First-principles data

compound; symmetry; case; theory; result
Ca3ZnCd3; Imm2; -; DFT-PBEsol; "density of states within about 0.4 eV of the Fermi level 0.656 states/eV per atom; shear modulus (Hill average) 17.00 GPa; Young's modulus (Hill average) 43.99 GPa; highest zone-centre vibration of the computed cell 184.3 cm⁻¹; energy of mixing from Ca3Zn4 and Ca3Cd4 in the Immm structure 1.658 meV/atom; Poisson's ratio (Hill average) 0.293"
YSi2; P6/mmm; As substituting for Si, 1 in 24; DFT (r2SCAN); density of states within about 0.4 eV of the Fermi level 0.487 states/eV per atom
SnHfS2Te2; P-3m1; neutral Sn on the Te site (SnTe), periodic cell with 24 atoms; rVV10; density of states within about 0.4 eV of the Fermi level 0.483 states/eV per atom
In2Pd4LaSr9; P1; near configuration; vdW-DF-cx; density of states within about 0.4 eV of the Fermi level 0.633 states/eV per atom